DFT results

crystal, case, theory, remark, thermodynamic threshold (T = 0 K) [eV]
gas-phase reaction e + CH3CHF → CH3⁺ + CHF + 2e, parent molecule: 1-fluoroethyl radical, ωB97M-V//ωB97X-D3(BJ), not checked against measurements, 13.48
gas-phase ion-pair formation e⁻ + nHexNH2 → CH3CH2CH2CH2CH2CH2NH⁺ (rearranged) + H⁻ + e⁻, parent molecule: hexylamine, B2GP-PLYP-D3(BJ)//ωB97X-D3(BJ), not checked against measurements, 8.72
gas-phase dissociative electron attachment e⁻ + Te(OH)(OiPr) → Te(OiPr)⁻ + OH, -, PBE0-D3(BJ)//ωB97X-D3(BJ), not checked against measurements, 0.94
the gas-phase dissociative ionization e⁻ + WH2Cl → WH2 + Cl⁺ + 2 e⁻, -, B2GP-PLYP-D3(BJ)//ωB97X-D3(BJ), not checked against measurements, 17.41
gas-phase dissociative electron attachment e⁻ + Ru(acac)3 → Ru(acac)2⁻ + acac, acac: acetylacetonato, PBE0-D3(BJ)//ωB97X-D3(BJ), not checked against measurements, 2.09
dissociative ionization of gaseous MoO2ClI into MoO2I + Cl⁺ + 2 e⁻ by electron impact, -, B2GP-PLYP-D3(BJ)//ωB97X-D3(BJ), not checked against measurements, 17.28
the gas-phase dissociative electron attachment e⁻ + CF3CH2OH → CF3CH2⁻ + OH, "parent molecule: 2,2,2-trifluoroethanol", ωB97M-V//ωB97X-D3(BJ), not checked against measurements, 2.55
gas-phase dissociative ionization e⁻ + TiMe → Ti + CH3⁺ + 2 e⁻, -, CCSD(T)//ωB97X-D3(BJ), not checked against measurements; a ground state's spin is unsure, 11.80
HfOCl⁺ + Cl + 2e⁻ channel in electron ionization of gaseous HfOCl2, -, r2SCAN-D4//ωB97X-D3(BJ), not checked against measurements, 12.67
gas-phase reaction e + Rh(CO)(N2) → N2⁺ + Rh(CO) + 2e, -, r2SCAN-D4//ωB97X-D3(BJ), not checked against measurements, 16.56
the gas-phase dissociative electron attachment e⁻ + n-C4F9 → C2F5⁻ + C2F4, parent molecule: nonafluorobutyl radical, ωB97M-V//ωB97X-D3(BJ), not checked against measurements, -0.37
gas-phase dissociative ionization e⁻ + CH2C≡CH → CH2C + CH⁺ + 2 e⁻, parent molecule: propargyl radical, PBE0-D3(BJ)//ωB97X-D3(BJ), not checked against measurements, 18.12